Simulation summary

Calculations on an O atom (bonded to 2 Ga and 1 Zn; to 2 Ga and 2 Zn without the defect; 3.12 Å from the defect) at interstitial H (charge -1; as H on metal; nearest metals Ga at 1.5 Å, Ga at 2.6 Å, Zn at 2.9 Å, Zn at 3.0 Å and Ga at 3.1 Å) in amorphous Ga-Zn mixed oxide with a molar Ga-to-Zn ratio of 1:2 with r2SCAN meta-GGA (remark: such values missed their lab check; a learned potential made the glass; usually not the lowest form at this charge; includes a lasting rearrangement of the glass) yield a nuclear quadrupole coupling constant C_Q of ¹⁷O of 6.62 MHz and an electric field gradient asymmetry parameter of 0.39.